Simulation summary

Gold impurity atoms dissolved in NbSi2 (#180) (chemical-potential range limited by precipitation of the pure elements or by vacancies forming spontaneously, without other compounds as competing phases) was studied in optB86b-vdW on r2SCAN geometries (remark: the same calculation in r2SCAN missed its lab check; this route is in doubt), where its equilibrium activation energy of diffusion by Nb vacancies, from its most stable site (Nb-rich) equals 10.87 eV and its equilibrium activation energy of diffusion by Nb vacancies, from its most stable site (Si-rich) equals 6.87 eV.